rev-vdW-DF2 run on Si4CGe3 in P3m1, (11-20)-oriented surface, t_film = 9.2 Å finished: ionization potential (IP) = 5.02 eV
HSE06 run on CoAlCl6 in C2, ultrathin sheet, 2-layer slab finished: ionization potential (IP) = 8.54 eV
HSEsol+SOC run on PbSn2Te3 in Immm, (100)-oriented surface, t_film = 4.5 Å finished: ionization potential (IP) = 4.83 eV
PBEsol run on calcium orthostannate in Pbam, (100)-oriented surface, t_film = 11.5 Å finished: ionization potential (IP) = 5.64 eV